DFT results

| formula | symmetry | case | theory | result |
|---|---|---|---|---|
| InGaAsSb | R3m | on the lattice of InAlAsSb | DFT (PBE) | electronic DOS in a window of about ±0.2 eV centered on the Fermi energy 0.104 states/eV per atom |
| cubic PbCd3Se4 | Pm-3m | - | DFT (PBE) | electronic DOS in a window of about ±0.2 eV centered on the Fermi energy 0.155 states/eV per atom |
| Zr2CSn MAX phase | - | (0001) plane strained biaxially by +1.5% | r2SCAN meta-GGA | electronic DOS in a window of about ±0.2 eV centered on the Fermi energy 0.360 states/eV per atom; strain-induced change in total energy 6.339 meV atom⁻¹; half-trace of the in-plane stress tensor (compression negative) 3.819 GPa |
| rhombohedral Nb2Sc2CN3 | R-3m | (0001) plane strained biaxially by -2% | DFT (PBEsol) | electronic DOS in a window of about ±0.2 eV centered on the Fermi energy 0.352 states/eV per atom; strain-induced change in total energy 14.79 meV atom⁻¹; half-trace of the in-plane stress tensor (compression negative) -10.48 GPa |